Simulation summary

Task: estimate the PBE result for tetragonal Ga₂Pd₂Sm [I4/mmm] (-0.8% [100] uniaxial strain).
Answer: density of states within about 0.2 eV of the Fermi level 1.979 states/eV per atom, spin polarisation near the Fermi level 68.76 %, largest spin moment on one atom 5.449 μB, energy relative to the unstrained cell 0.140 meV/atom and uniaxial stress, positive in tension -0.223 GPa